DFT (r2SCAN) predicts that the Hf-N pair (HfLa–NO) in A-lanthanum sesquioxide (charge -2, on the O site with 4 La at 2.37 to 2.45 Å) has a net atomic charge from Bader analysis for one O atom 2.3 Å from the center of the defect of -1.36 e, an avg. Bader charge (2 O sites, 2.6 Å from defect center) of -1.37 e, a net atomic charge from Bader analysis for one La atom 3.0 Å from the center of the defect of 1.84 e, a net atomic charge from Bader analysis for one O atom 3.0 Å from the center of the defect of -1.44 e, an avg. Bader charge (2 O sites, 3.1 Å from defect center) of -1.41 e and an avg. Bader charge (2 La sites, 3.2 Å from defect center) of 1.83 e.